{"formula": "gas-phase RhH(CO)₄···AlCl₃ adduct formed prior to ligand exchange to RhCl(CO)₄ and AlHCl₂", "case": "in the singlet electronic state", "xc": "ωB97X-D3(BJ)", "relative entropy at 298 K and 1 bar (vs. separated reactants) [J/(mol K)]": -165.1, "additional inter-reactant Rh–Al bond distance [angstrom]": 2.60, "MBO(Rh–Al) for the additional bond between reactants 1 and 2": 0.32, "total Hirshfeld charge of the reactant 1 fragment [e]": 0.48}
{"formula": "reactant complex of the gas-phase protolysis Ir(EtCp)(cod) + HCOOH → Ir(HCOO)(cod) + EtCpH", "case": "singlet; EtCpH: 1-ethylcyclopentadiene, cod: 1,5-cyclooctadiene", "xc": "ωB97X-D3(BJ)", "relative entropy at 298 K and 1 bar (vs. separated reactants) [J/(mol K)]": -163.7, "total Hirshfeld charge of the reactant 1 fragment [e]": 0.05}
{"formula": "an intermediate of the gas-phase reaction Hf(CH3O)(MeCp)2(CH3) + cyclo[NHSiH2NHSiH2] → Hf(NHSiH2NHSiH2OCH3)(MeCp)2(CH3)", "case": "singlet, with both the old and the new bonds; second reactant: a molecular model of a silazane ring of two Si; surface modeled: silicon nitride", "xc": "ωB97X-D3(BJ)", "remark": "a structure keeps a stray imaginary mode", "relative entropy at 298 K and 1 bar (vs. separated reactants) [J/(mol K)]": -225.0}
{"formula": "gas-phase TaF₅···Al(C₂H₅)₃ adduct formed prior to ligand exchange to Ta(C₂H₅)F₄ and Al(C₂H₅)₂F", "case": "in the singlet electronic state", "xc": "ωB97X-D3(BJ)", "relative entropy at 298 K and 1 bar (vs. separated reactants) [J/(mol K)]": -177.1, "additional inter-reactant Ta–C bond distance [angstrom]": 2.73, "MBO(Ta–C) for the additional bond between reactants 1 and 2": 0.25, "total Hirshfeld charge of the reactant 1 fragment [e]": 0.05}
{"formula": "the product complex of the gas-phase silylation WBr5 + Si2H6 → W(SiH3)Br4 + SiH3Br", "case": "doublet", "xc": "ωB97X-D3(BJ)", "relative entropy at 298 K and 1 bar (vs. separated reactants) [J/(mol K)]": -160.7, "additional inter-reactant W–H bond distance [angstrom]": 1.89, "MBO(W–H) for the additional bond between reactants 1 and 2": 0.41, "additional inter-reactant Br–Si bond distance [angstrom]": 2.73, "MBO(Br–Si) for the additional bond between reactants 1 and 2": 0.35, "total Hirshfeld charge of the reactant 1 fragment [e]": -0.17}
{"formula": "the product complex of the gas-phase silylation Ru(CH3)Cp(CO)2 + SiH4 → Ru(SiH3)(CH3)(CO)2 + CpH", "case": "singlet", "xc": "ωB97X-D3(BJ)", "relative entropy at 298 K and 1 bar (vs. separated reactants) [J/(mol K)]": -150.9, "total Hirshfeld charge of the reactant 1 fragment [e]": 0.09}
{"formula": "gas-phase adduct of Ru(CO)₄ with HI preceding oxidative addition to form RuHI(CO)₄", "case": "in the singlet electronic state", "xc": "ωB97X-D3(BJ)", "relative entropy at 298 K and 1 bar (vs. separated reactants) [J/(mol K)]": -137.8, "total Hirshfeld charge of the reactant 1 fragment [e]": -0.16}
{"formula": "reactant complex of the gas-phase oxygen transfer Rh(acac)(CO) + N2O → RhO(acac)(CO) + N2", "case": "singlet; acac: acetylacetonate", "xc": "ωB97X-D3(BJ)", "relative entropy at 298 K and 1 bar (vs. separated reactants) [J/(mol K)]": -153.3, "additional inter-reactant Rh–N bond distance [angstrom]": 2.00, "MBO(Rh–N) for the additional bond between reactants 1 and 2": 0.30, "total Hirshfeld charge of the reactant 1 fragment [e]": -0.07}
{"formula": "the reactant complex of the gas-phase ligand exchange CuCl + SiH2Cl2 → CuH + SiHCl3", "case": "singlet", "xc": "ωB97X-D3(BJ)", "relative entropy at 298 K and 1 bar (vs. separated reactants) [J/(mol K)]": -134.3, "additional inter-reactant Cu–Cl bond distance [angstrom]": 2.21, "MBO(Cu–Cl) for the additional bond between reactants 1 and 2": 0.50, "total Hirshfeld charge of the reactant 1 fragment [e]": -0.16}
{"formula": "product complex of the gas-phase reaction Hf(CH3O)3Cp + SiH3OH → Hf(OSiH3)(CH3O)2Cp + CH3OH", "case": "singlet; second reactant: a molecular model of a lone silanol, in its smallest model; surface modeled: silica", "xc": "ωB97X-D3(BJ)", "relative entropy at 298 K and 1 bar (vs. separated reactants) [J/(mol K)]": -190.4, "total Hirshfeld charge of the reactant 1 fragment [e]": 0.18}
{"formula": "gas-phase adduct of Ru(CO)₃ with N₂H₄ preceding oxidative addition to form Ru(NH₂)₂(CO)₃", "case": "in the singlet electronic state", "xc": "ωB97X-D3(BJ)", "relative entropy at 298 K and 1 bar (vs. separated reactants) [J/(mol K)]": -161.6, "total Hirshfeld charge of the reactant 1 fragment [e]": -0.23}
{"formula": "an intermediate of the gas-phase ligand exchange ScCl3 + AlH3 → ScHCl2 + AlH2Cl", "case": "singlet, with both the old and the new bonds", "xc": "ωB97X-D3(BJ)", "relative entropy at 298 K and 1 bar (vs. separated reactants) [J/(mol K)]": -138.2, "additional inter-reactant Sc–Al bond distance [angstrom]": 3.02, "MBO(Sc–Al) for the additional bond between reactants 1 and 2": 0.21, "total Hirshfeld charge of the reactant 1 fragment [e]": 0.03}
{"formula": "intermediate in the gas-phase ligand metathesis AlCl₃ + BH₃ → AlHCl₂ + BH₂Cl", "case": "2S+1 = 1, both reactant-side and product-side bonds present", "xc": "ωB97X-D3(BJ)", "relative entropy at 298 K and 1 bar (vs. separated reactants) [J/(mol K)]": -134.0, "additional inter-reactant Al–B bond distance [angstrom]": 2.39, "MBO(Al–B) for the additional bond between reactants 1 and 2": 0.23, "total Hirshfeld charge of the reactant 1 fragment [e]": 0.12}
{"formula": "an intermediate of the gas-phase ligand exchange MoOF4 + AlH(CH3)2 → MoH(O)F3 + Al(CH3)2F", "case": "singlet, with both the old and the new bonds", "xc": "ωB97X-D3(BJ) (ωB97X-V for some structures)", "relative entropy at 298 K and 1 bar (vs. separated reactants) [J/(mol K)]": -165.2}
{"formula": "product complex of the gas-phase reaction RuCp2 + Si(CH3)(OSiH3)3 → Ru(CH3)Cp + Si(OSiH3)3(cyclo[CHCHCHCHCH])", "case": "singlet; second reactant: a molecular model of a methyl; surface modeled: a low-k organosilicate", "xc": "ωB97X-D3(BJ)", "relative entropy at 298 K and 1 bar (vs. separated reactants) [J/(mol K)]": -185.3, "total Hirshfeld charge of the reactant 1 fragment [e]": 0.16}
{"formula": "product complex of the gas-phase reaction Hf(CH3O)3Cp + HOSiH2OSiH2OH → Hf(OSiH2OSiH2OH)(CH3O)2Cp + CH3OH", "case": "singlet; path: direct proton transfer from the second OH; second reactant: a molecular model of a pair of neighbouring silanols; surface modeled: silica", "xc": "ωB97X-D3(BJ)", "relative entropy at 298 K and 1 bar (vs. separated reactants) [J/(mol K)]": -250.6, "total Hirshfeld charge of the reactant 1 fragment [e]": 0.23}
{"formula": "the reactant complex of the gas-phase reaction HfCpCl3 + SiH(NH2)3 → HfHCpCl2 + SiCl(NH2)3", "case": "singlet; second reactant: a molecular model of a hydride on nitride; surface modeled: silicon nitride", "xc": "ωB97X-D3(BJ)", "relative entropy at 298 K and 1 bar (vs. separated reactants) [J/(mol K)]": -209.7, "additional inter-reactant Hf–Si bond distance [angstrom]": 2.98, "MBO(Hf–Si) for the additional bond between reactants 1 and 2": 0.24, "additional inter-reactant Hf–N bond distance [angstrom]": 2.36, "MBO(Hf–N) for the additional bond between reactants 1 and 2": 0.42, "total Hirshfeld charge of the reactant 1 fragment [e]": -0.25}
{"formula": "precursor complex for the gas-phase PtCl₂(CO)₂ + SiH₂ → Pt(SiH₂Cl)Cl(CO)₂ insertion", "case": "in the singlet electronic state", "xc": "ωB97X-D3(BJ)", "relative entropy at 298 K and 1 bar (vs. separated reactants) [J/(mol K)]": -146.3, "total Hirshfeld charge of the reactant 1 fragment [e]": 0.24}
{"formula": "reactant complex of the gas-phase abstraction MoHCp(CO)3 + H → MoCp(CO)3 + H2", "case": "S = 1/2", "xc": "ωB97X-D3(BJ)", "relative entropy at 298 K and 1 bar (vs. separated reactants) [J/(mol K)]": -59.8, "total Hirshfeld charge of the reactant 1 fragment [e]": -0.02, "α minus β electron population on the first reactant's atoms": 0.03}
{"formula": "product complex of the gas-phase reaction CoCp2 + SiH(NH2)3 → CoHCp + Si(NH2)3(cyclo[CHCHCHCHCH])", "case": "doublet; second reactant: a molecular model of a hydride on nitride; surface modeled: silicon nitride", "xc": "ωB97X-D3(BJ)", "relative entropy at 298 K and 1 bar (vs. separated reactants) [J/(mol K)]": -161.0, "additional inter-reactant Co–N bond distance [angstrom]": 1.99, "MBO(Co–N) for the additional bond between reactants 1 and 2": 0.48, "total Hirshfeld charge of the reactant 1 fragment [e]": -0.17, "α minus β electron population on the first reactant's atoms": 1.02}
{"formula": "gas-phase GaF₃···SiH₂Cl₂ adduct formed prior to ligand exchange to GaClF₂ and SiH₂ClF", "case": "in the singlet electronic state", "xc": "ωB97X-D3(BJ)", "relative entropy at 298 K and 1 bar (vs. separated reactants) [J/(mol K)]": -140.0, "total Hirshfeld charge of the reactant 1 fragment [e]": -0.23}
{"formula": "the reactant complex of the gas-phase protolysis RhCl(PF3)2 + HI → RhI(PF3)2 + HCl", "case": "singlet", "xc": "ωB97X-D3(BJ)", "relative entropy at 298 K and 1 bar (vs. separated reactants) [J/(mol K)]": -145.9, "total Hirshfeld charge of the reactant 1 fragment [e]": -0.24}
{"formula": "the reactant complex of the gas-phase oxidative addition Ir(MeCp) + SiH2Cl2 → Ir(SiH2Cl)(MeCp)Cl", "case": "triplet", "xc": "ωB97X-D3(BJ)", "relative entropy at 298 K and 1 bar (vs. separated reactants) [J/(mol K)]": -150.4, "total Hirshfeld charge of the reactant 1 fragment [e]": 0.04, "α minus β electron population on the first reactant's atoms": 1.98}
{"formula": "the reactant complex of the gas-phase reaction CoCp(CO) + Si(OH)(OSiH3)3 → CoH(OSi(OSiH3)3)Cp(CO)", "case": "triplet; second reactant: a molecular model of a lone silanol; surface modeled: silica", "xc": "ωB97X-D3(BJ)", "relative entropy at 298 K and 1 bar (vs. separated reactants) [J/(mol K)]": -203.6, "additional inter-reactant Co–Si bond distance [angstrom]": 2.95, "MBO(Co–Si) for the additional bond between reactants 1 and 2": 0.17, "additional inter-reactant Co–H bond distance [angstrom]": 1.90, "MBO(Co–H) for the additional bond between reactants 1 and 2": 0.17, "total Hirshfeld charge of the reactant 1 fragment [e]": -0.13}
{"formula": "gas-phase ScBr₃···Al(CH₃)₃ adduct formed prior to ligand exchange to Sc(CH₃)Br₂ and Al(CH₃)₂Br", "case": "in the singlet electronic state", "xc": "ωB97X-D3(BJ)", "relative entropy at 298 K and 1 bar (vs. separated reactants) [J/(mol K)]": -149.9, "total Hirshfeld charge of the reactant 1 fragment [e]": -0.30}
{"formula": "reactant complex of the gas-phase oxidative addition Ir(acac) + HI → IrH(acac)I", "case": "singlet; acac: acetylacetonate", "xc": "ωB97X-D3(BJ)", "relative entropy at 298 K and 1 bar (vs. separated reactants) [J/(mol K)]": -131.1, "total Hirshfeld charge of the reactant 1 fragment [e]": -0.18}
{"formula": "gas-phase encounter complex of MoOCl₄ and Si(OH)(OSiH₃)₃ leading to MoO(OH)Cl₃ and SiCl(OSiH₃)₃", "case": "singlet; second reactant: a molecular model of a lone silanol; surface modeled: silica", "xc": "ωB97X-D3(BJ)", "relative entropy at 298 K and 1 bar (vs. separated reactants) [J/(mol K)]": -200.7, "total Hirshfeld charge of the reactant 1 fragment [e]": 0.00}
{"formula": "the reactant complex of the gas-phase reaction Si(OCH3)3(CH2CH2CH3) + Si(OH)2(OSiH3)2 → Si(OCH3)2(CH2CH2CH3)(OSi(OH)(OSiH3)2) + CH3OH", "case": "singlet; second reactant: a molecular model of a geminal silanol; surface modeled: silica", "xc": "ωB97X-D3(BJ)", "relative entropy at 298 K and 1 bar (vs. separated reactants) [J/(mol K)]": -216.7, "total Hirshfeld charge of the reactant 1 fragment [e]": 0.17}
{"formula": "pre-reaction complex of the gas-phase addition MoO₂I₂ + CH₃OH → Mo(OHCH₂O)(OH)I₂", "case": "in the singlet electronic state", "xc": "ωB97X-D3(BJ)", "relative entropy at 298 K and 1 bar (vs. separated reactants) [J/(mol K)]": -155.3, "additional inter-reactant Mo–O bond distance [angstrom]": 2.30, "MBO(Mo–O) for the additional bond between reactants 1 and 2": 0.29, "total Hirshfeld charge of the reactant 1 fragment [e]": -0.20}
{"formula": "the reactant complex of the gas-phase reaction HfCl4 + HOSiH2OSiH2OH → Hf(OSiH2OSiH2OH)Cl3 + HCl", "case": "singlet; path: direct proton transfer from the second OH; second reactant: a molecular model of a pair of neighbouring silanols; surface modeled: silica", "xc": "ωB97X-D3(BJ)", "relative entropy at 298 K and 1 bar (vs. separated reactants) [J/(mol K)]": -203.8, "additional inter-reactant Hf–O bond distance [angstrom]": 2.32, "MBO(Hf–O) for the additional bond between reactants 1 and 2": 0.34, "total Hirshfeld charge of the reactant 1 fragment [e]": -0.31}
{"formula": "intermediate of the gas-phase ligand exchange Pt(MeCp)(CH3)3 + Al(CH3)2Cl → Pt(MeCp)(CH3)2Cl + Al(CH3)3", "case": "2S+1 = 1, both reactant-side and product-side bonds present", "xc": "ωB97X-D3(BJ)", "relative entropy at 298 K and 1 bar (vs. separated reactants) [J/(mol K)]": -214.3, "additional inter-reactant Pt–Al bond distance [angstrom]": 2.47, "MBO(Pt–Al) for the additional bond between reactants 1 and 2": 0.19, "additional inter-reactant Pt–C bond distance [angstrom]": 2.49, "MBO(Pt–C) for the additional bond between reactants 1 and 2": 0.21, "total Hirshfeld charge of the reactant 1 fragment [e]": 0.10}
{"formula": "reactant complex of the gas-phase abstraction Ru(EtCp)2 + H → Ru(cyclo[C(CH2CH2)CHCHCHCH])(EtCp) + H2", "case": "S = 1/2", "xc": "ωB97X-D3(BJ)", "relative entropy at 298 K and 1 bar (vs. separated reactants) [J/(mol K)]": -60.6, "total Hirshfeld charge of the reactant 1 fragment [e]": -0.02, "α minus β electron population on the first reactant's atoms": 0.03}